Calculated properties

crystal & space group & functional & result \\
\hline
La2FeSi2 & C2/m & r2SCAN & silicon 3p occupation number per atom 3.0; Si 3p-band center vs. E$_{F}$ (occupied states) -2.40 eV \\
V$_{2}$(OH)$_{2}$BrCl & P3m1, trigonal & r²SCAN+U+rVV10 & volume 13.7 A^3/atom \\
KV$_{2}$S$_{3}$ & Cmcm, orthorhombic & r2SCAN & nearest-neighbour bond length d(V–S) 2.24 Å; nearest-neighbour bond length d(K–S) 3.20 Å \\
Ag$_{2}$SO$_{3}$ & P2$_{1}$/c, monoclinic & r2SCAN & V$_{zz}$(S) -14.6 ×10²¹ V/m²; sulfur electric field gradient (EFG) asymmetry parameter 0.05; size of the S NMR quadrupolar coupling C$_{Q}$ 24.5 MHz; maximum sulfur nuclear quadrupole resonance (NQR) frequency 12.2 MHz \\